Computed values

We ran PET-MAD, on structures that it relaxed and DFT didn't on In5Al7N7 (0001) in #156 (remark: on the first side of (0001), next to In) and found that its MLIP activation barrier E_a for H2 dissociation from the gas phase at MLIP-optimized geometries is 1.38 eV, its H2 dissociation TS energy from a machine-learning potential on structures it optimized is 1.38 eV and its E_ads(dissociated H2, adjacent fragments, MLIP//MLIP) is 1.01 eV.
We ran PET-MAD, on structures that it relaxed and DFT didn't on Ni6Ge3Sb (010) in #26 (remark: on (010)) and found that its MLIP activation barrier E_a for H2 dissociation from the gas phase at MLIP-optimized geometries is 0.00 eV.
When the (111) surface of RhZnSb in F-43m is calculated with PET-MAD, on structures that it relaxed and DFT didn't (remark: on the Zn side of (111), nearest to Rh), the MLIP activation barrier E_a for H2 dissociation from the gas phase at MLIP-optimized geometries is 0.26 eV and the H2 dissociation TS energy from a machine-learning potential on structures it optimized is 0.26 eV.
When a (101) slab of nisbite (NiSb2) is calculated with PET-MAD, on structures that it relaxed and DFT didn't (remark: on (101), nearest to Ni), the MLIP activation barrier E_a for H2 dissociation from the gas phase at MLIP-optimized geometries is 0.49 eV, the H2 dissociation TS energy from a machine-learning potential on structures it optimized is 0.49 eV and the E_ads(dissociated H2, adjacent fragments, MLIP//MLIP) is 0.48 eV.